| Formula | Space group | System | Theory | Result |
|---|---|---|---|---|
| 2H-NbS$_2$ | P6$_3$/mmc | point defect $\mathrm{In_{Nb}}$, 1/8 substitution | r2SCAN+D3(BJ) | density of states within about 0.4 eV of the Fermi level 0.516 states/eV per atom |
| In$_2$Ag$_3$Au$_8$ | Cmmm | - | TM | density of states within about 0.4 eV of the Fermi level 0.308 states/eV per atom |
| Mo$_4$Zr$_4$CN$_7$ | Pm | point defect $\mathrm{N_{i}}^{0}$, cell size N$_{atoms}$ = 32 | HSEsol | density of states within about 0.4 eV of the Fermi level 0.241 states/eV per atom |
| NiInAg$_2$F$_8$ | P2/m | point defect $\mathrm{V_{F}}^{0}$ (next to 1 In and 1 Ni), cell size N$_{atoms}$ = 24 | r2SCAN+rVV10 | density of states within about 0.4 eV of the Fermi level 0.327 states/eV per atom; spin polarisation near the Fermi level -6.83 %; net spin moment of the cell 3.877 μB; largest spin moment on one atom 1.765 μB |
| Ta3W2N5 | P-6m2 | - | HISS | density of states within about 0.4 eV of the Fermi level 0.311 states/eV per atom |
| GaY$_3$ | Cmmm | - | AM05 | density of states within about 0.4 eV of the Fermi level 1.190 states/eV per atom |
| VNb$_4$TaC$_3$ | P3m1 | point defect $\mathrm{N_{C}}$ (next to 3 Nb and 3 V), 1/12 substitution | LDA | density of states within about 0.4 eV of the Fermi level 0.507 states/eV per atom |
| A15 Mo3Al | Pm-3n | Ru substituting for Mo, 1 in 24 | mBEEF | density of states within about 0.4 eV of the Fermi level 0.479 states/eV per atom |
| D022 Al$_3$Ti | I4/mmm | - | optB88-vdW | density of states within about 0.4 eV of the Fermi level 0.460 states/eV per atom |
| MoHf$_2$N$_3$ | P$\bar{6}$m2 | point defect $\mathrm{O_{N}}$ (site 3 of 3), 1/24 substitution | r2SCAN+SOC | density of states within about 0.4 eV of the Fermi level 0.498 states/eV per atom |
| NiMg$_5$ | P$\bar{6}$2m | point defect $\mathrm{V_{Mg}}^{0}$ (next to 10 Mg and 2 Ni), cell size N$_{atoms}$ = 36 | MN12-SX | density of states within about 0.4 eV of the Fermi level 0.376 states/eV per atom |
| CuGe$_3$As$_4$ | Pmn2$_1$ | point defect $\mathrm{Sb_{As}}$ (site 1 of 3), 1/16 substitution | r2SCAN+D3(BJ)-ATM | density of states within about 0.4 eV of the Fermi level 0.239 states/eV per atom |
| Si$_7$C | Pm | point defect $\mathrm{As_{Si}}$ (site 2 of 7), 1/28 substitution | r2SCAN+SOC | density of states within about 0.4 eV of the Fermi level 0.133 states/eV per atom |
| Ag3AsO4 | P-43n | Cd substituting for Ag, 1 in 12 | PBEsol | density of states within about 0.4 eV of the Fermi level 0.053 states/eV per atom |
| CuAg$_3$Ba$_4$ | Pmm2 | point defect $\mathrm{C_{i}}^{0}$, cell size N$_{atoms}$ = 32 | HSE06 | density of states within about 0.4 eV of the Fermi level 0.585 states/eV per atom |
| Ru$_7$Zr$_4$Ge$_6$ | Im$\bar{3}$m | point defect $\mathrm{Si_{Ge}}$, 1/12 substitution | HSE06 | density of states within about 0.4 eV of the Fermi level 0.208 states/eV per atom |